DFT results

compound & space group & system & method & result \\
\hline
copper (Cu) & #225 & cobalt as a solute on the (111) face, vicinal (332) face without reconstruction, 11.7 Å terraces separated by close-packed B ledges (triangular microfacets), one Co solute per 7.6 Å of ledge, replacing an outermost-layer Cu atom at the centre of the terrace & RPBE on rescaled PBEsol geometries & Co site moment, m(Co) 1.6 μB \\
trimolybdenum silicide (Mo$_{3}$Si) & #223 & vacancy-assisted Co migration, replacing molybdenum, with a molybdenum-site vacancy as its partner & PBEsol on r²SCAN geometries & μ(Co) in the lowest-energy state 0 μB \\